Computed values

| Compound | Case | Theory | Remark | Initial-state O 1s core-level shift (CLS) from the mean O binding energy in the defect-free film [eV] | ΔEB(O 1s, initial state) with respect to the same site in the defect-free cell [eV] |
|---|---|---|---|---|---|
| glassy InGaZnO4 | O atom (bonded to 4 In; 3.67 Å from the defect) at an O vacancy holding one H (charge -1; as H on metal; the missing O was bonded to 2 Ga and 1 Zn; nearest metals In at 2.0 Å, In at 2.1 Å, In at 2.4 Å, Ga at 2.8 Å and Ga at 3.5 Å) | r²SCAN | not checked against measurements; a learned potential made the glass; it may ionize in a larger cell; metals trap two of the electrons, and in HSE06 such forms are almost never as stable as charge +1; without the cell's charged background, about 0.2 eV higher per unit of positive charge; with the core hole its sign may differ | 0.14 | 0.13 |